Computed values

Task: estimate the LAK on r2SCAN geometries result for an O atom (bonded to 1 In and 2 Ga; 3.15 Å from the defect) at an O vacancy (charge +2; the missing O was bonded to 2 In and 1 Ga; nearest metals In at 2.5 Å, Ga at 3.0 Å, In at 3.0 Å, Zn at 3.1 Å and In at 3.3 Å) in low-density amorphous structure of InGaZnO4 at 5.53 grams per cubic centimetre (remark: such values missed their lab check; a learned potential made the glass; the sign means little, as η is near 1).
Answer: quadrupole coupling C_Q of ¹⁷O 3.97 MHz